{"formula": "CoFe", "sg": "Pm-3m", "xc": "RPBE", "remark": "doubtful: it includes the strain energy of another functional's geometry", "energy relative to the ordered R-3m structure [meV/atom]": -159.8}
{"formula": "L10 PdPt", "sg": "P4/mmm", "xc": "DFT (LDA)", "energy relative to the ordered R-3m structure [meV/atom]": 7.090}